## barium calcium zinc sulfide (BaCaZnS₃) (Cmcm, #63), Hg incorporated on the Zn sublattice, 1-in-6 replacement
r²SCAN results
ΔE_sub: 1.6 eV

## Ca5Ga3 (Fmmm), Na substituting for Ca (4-fold site), 1 in 20
PET-MAD-S 1.6 (machine-learned potential) results
ΔE_sub: 0.6 eV

## Sc₃BPb (R-3m, #166), As incorporated on the Pb sublattice, 1-in-7 replacement
r²SCAN results
ΔE_sub: -0.4 eV

## MoSi2-type Ti₂Pd, W incorporated on the Ti sublattice, 1-in-18 replacement
GGA-PBEsol results
remark: doubtful
ΔE_sub: 1.2 eV

## Cu₃AsSe₄ (P-43m, #215), Sb incorporated on the As sublattice, 1-in-8 replacement
optB88-vdW results
remark: doubtful: it includes the strain energy of another functional's geometry
ΔE_sub: -0.3 eV

## Mo3VSe3Te5 (P3m1), Al substituting for Mo (site 2 of 3), 1 in 9
r2SCAN+rVV10 results
remark: doubtful
ΔE_sub: 2.1 eV

## RhCoNi₄Al₆ intermetallic (Pmm2, #25), Zn incorporated on the Ni sublattice (site 4 of 4), 1-in-8 replacement
r2SCAN+rVV10 results
remark: doubtful: it includes the strain energy of another functional's geometry
ΔE_sub: 1.5 eV

## SrMgPdAg intermetallic (R3m, #160), Ni incorporated on the Pd sublattice, 1-in-8 replacement
GGA-PBEsol results
ΔE_sub: 1.3 eV

## copper bismuth oxide (Cu₂BiO₄) (C2/c, #15), Te incorporated on the Bi sublattice, 1-in-4 replacement
r²SCAN results
ΔE_sub: 1.1 eV

## Zr₂MoRh intermetallic (P4/mmm, #123), W incorporated on the Mo sublattice, 1-in-8 replacement
r²SCAN results
ΔE_sub: 0.4 eV

## zinc-blende ZnO, Pt incorporated on the Zn sublattice, 1-in-16 replacement
GGA-PBEsol results
ΔE_sub: 5.5 eV

## CdHg₂STe₂ (Imm2, #44), Au incorporated on the Hg sublattice (next to 4 Te), 1-in-10 replacement
GGA-PBEsol results
ΔE_sub: 0.7 eV

## monoclinic Cu2SiS3 (Cc), Fe substituting for Si, 1 in 6
r²SCAN results
ΔE_sub: 0.4 eV

## zirconium titanium niobium nitride (Zr₂TiNbN₄) (P4mm, #99), O incorporated on the N sublattice (next to 4 Nb, 1 Ti and 1 Zr), 1-in-16 replacement
GGA-PBEsol results
ΔE_sub: -1.0 eV

## TaNbAl2 (P4/mmm), W substituting for Ta, 1 in 8
PET-OMat-S (machine-learned potential) results
ΔE_sub: 0.7 eV

## cadmium zinc telluride (CdZn₅Te₆) (P-4m2, #115), Ga incorporated on the Zn sublattice (site 3 of 3), 1-in-10 replacement
TM results
remark: doubtful: it includes the strain energy of another functional's geometry
ΔE_sub: 1.1 eV

## titanium vanadium antimonide (Ti₆VSb₂) (P-62m, #189), Pb incorporated on the Sb sublattice, 1-in-6 replacement
optB88-vdW results
remark: doubtful: it includes the strain energy of another functional's geometry
ΔE_sub: 1.2 eV

## rubidium zinc sulfide (Rb₂Zn₃S₄) (Ibam, #72), Se incorporated on the S sublattice, 1-in-16 replacement
r²SCAN results
ΔE_sub: 0.2 eV

## Ta₂W intermetallic (C2/m, #12), Mo incorporated on the W sublattice, 1-in-12 replacement
r²SCAN results
ΔE_sub: -0.2 eV

## Rh₅Pt₇ intermetallic (C2/m, #12), Al incorporated on the Pt sublattice (next to 6 Pt and 6 Rh), 1-in-21 replacement
r2SCAN+SOC results
remark: doubtful: it includes the strain energy of another functional's geometry
ΔE_sub: -2.6 eV

## magnesium metasilicate post-perovskite, In incorporated on the Si sublattice, 1-in-12 replacement
DFT-LDA results
remark: doubtful: it includes the strain energy of another functional's geometry
ΔE_sub: 6.8 eV

## aluminum germanide (Al₆Ge₅) (R-3c, #167), Sn incorporated on the Ge sublattice (6-fold site), 1-in-20 replacement
r²SCAN results
ΔE_sub: 0.5 eV

## Mn₂Al intermetallic (I4/mmm, #139), Mg incorporated on the Mn sublattice, 1-in-18 replacement
MACE-MPA-0 (machine-learned potential) results
ΔE_sub: 1.7 eV

## Sn₃Ge₃Se₄Te₂ (Cm, #8), I incorporated on the Te sublattice (next to 4 Ge and 2 Sn), 1-in-6 replacement
HSE results
remark: doubtful: it includes the strain energy of another functional's geometry
ΔE_sub: 0.8 eV